RbSnBrCl2 (P2_1/m) by HSE06 => computed bandgap energy 3.5 eV
Rb2KInF6 (P21/c) by HSE06 => computed bandgap energy 7.7 eV